{"formula": "gas-phase protolysis TiCp(OH)2Cl + H2O → TiCp(OH)3 + HCl", "xc": "ωB97M-V//ωB97X-D3(BJ)", "Eckart transmission coefficient for the highest-energy transition state at 100 °C": 1, "Eckart transmission coefficient for the highest-energy transition state at 200 °C": 1, "Eckart transmission coefficient for the highest-energy transition state at 300 °C": 1, "Eckart transmission coefficient for the highest-energy transition state at 400 °C": 1}